According to HISS, the Zn–B complex (Zn(Si)–B(Si)) in c-Si (spin-polarized, total moment 1 μB at charge state 0 and 0 μB at charge state -1) (remark: the spin is unsure) has a configuration coordinate displacement ΔQ for the 0/-1 transition of 1.38 amu^½ Å and a largest shift in atomic position between the relaxed 0 and -1 charge states of 0.10 angstrom. At the PBEsol on r2SCAN geometries level, K_i in amorphous TiSi2O6 (net charge +1, Fermi energy at midgap, cell average over ground-state sites) (remark: not checked against measurements; a learned potential made the glass) shows a solution energy relative to bulk K of -3.31 eV and a solution energy relative to a free K atom of -4.24 eV. According to DFT-r2SCAN, a Ga atom (bonded to 4 O; 2.59 Å from the defect) at interstitial H (charge +1; as a hydroxyl; nearest metals Ga at 2.4 Å, Ga at 2.6 Å, Zn at 2.7 Å, Zn at 2.9 Å and In at 3.2 Å) in low-density amorphous InGaZnO4 (4.75 g/cm³) (remark: not checked against measurements; a learned potential made the glass; without the cell's charged background, about 0.2 eV higher per unit of positive charge; with the core hole its sign may differ) has a Ga 1s BE shift (initial state only) vs. mean Ga BE of the defect-free film of 0.01 eV and a Ga 1s binding energy shift without final-state effects, relative to the same atom in the absence of the defect of 0.18 eV. According to PBE0-D3(BJ)//ωB97X-D3(BJ), the gas-phase dissociative electron attachment e⁻ + GaMe2(OH) → GaMe2 + OH⁻ (remark: not checked against measurements) has a thermochemical onset at 0 K of 2.93 eV.